Calculated properties

r2SCAN on HSE06 geometries run on wurtzite GaN (P6_3mc), indium on the gallium site complexed with boron on the gallium site (In_{Ga}–B_{Ga}), charge +1, spin 1/2, about C1 symmetry, nucleus: Ga with 4 N at 1.91 to 1.93 Å, 1.93 Å from the atom with the most spin finished: C_Q(⁶⁹Ga) = 11.4 MHz, Voronoi spin population of the atom = -0.006 electrons